| Crystal | Space group | System | Functional | Result | experiment |
|---|---|---|---|---|---|
| Sc2Ir3Al9 | Cmcm | (310) surface | r²SCAN | work function Φ 3.72 eV | - |
| Cd1 S2 Sn1 | #62 | neutral V(Cd) | r²SCAN | net moment change per monovacancy (ΔM_vac) 0.00 μ_B | - |
| montroydite (HgO) | Pnma | - | r²SCAN+rVV10 | K0 52 GPa | bulk modulus 44 GPa |
| S6 Tm3 Y1 | #146 | - | r²SCAN | K0 81 GPa | - |
| Pr13In4As10 | Immm | - | r²SCAN+rVV10 | cell volume per atom 28.5 Å³ per atom | - |
| Cs2 Mo1 O12 Pb1 W2 | #5 | - | r²SCAN | formation energy per atom -2.11 eV per atom | - |
| Ni1 O7 Se2 | #15 | - | r²SCAN+U+rVV10 | cell volume per atom 13.9 Å³ per atom | - |
| Bi2 Cd1 O6 | #162 | - | r²SCAN | formation energy per atom -0.96 eV per atom | - |